DFT results

PBEsol run on scandium sulfide (Sc3S2) in R-3m, no. 166 finished: net magnetic moment = 0.00 μB/atom